- K₄ZnAsP in #160, substitutional Al impurity at the Zn site, sublattice concentration 1/4: DFT-HSE06 (remark: doubtful) net spin moment of the cell 1 μB
- Al5P3As2 in I-4m2, neutral As vacancy, 50-atom cell: TPSS net spin moment of the cell 1 μB, largest spin moment on one atom 0.042 μB
- wurtzite AgBr in P63mc, Te substituting for Br, 1 in 24: r2SCAN+D4 net spin moment of the cell 1 μB, largest spin moment on one atom 0.186 μB
- WVS4 in P-6m2, Bi substituting for V, 1 in 4: PBE+D3(BJ) net spin moment of the cell 0.003 μB, largest spin moment on one atom 0.000 μB
- MgInAlO₄ in #160, substitutional Hg impurity at the Al site, sublattice concentration 1/4: PBE+D3(BJ) (remark: doubtful) net spin moment of the cell 0.478 μB, largest spin moment on one atom 0.104 μB
- ZrMo2O8, Nb substituting for Mo in a sheet, 25% Nb: LAK net spin moment of the cell 1 μB
- Ge3N4 in I-43d, neutral N vacancy, 28-atom cell: DFT (LDA) net spin moment of the cell 0.925 μB, largest spin moment on one atom 0.180 μB
- Ga₅AlP₆ in #156, substitutional Sn impurity at the Ga site (site 1 of 5), 20% Sn substitution: DFT-r2SCAN (remark: doubtful: the moment doesn't fit the electron count, so bands are partly filled on this k-mesh) net spin moment of the cell 0.697 μB, largest spin moment on one atom 0.119 μB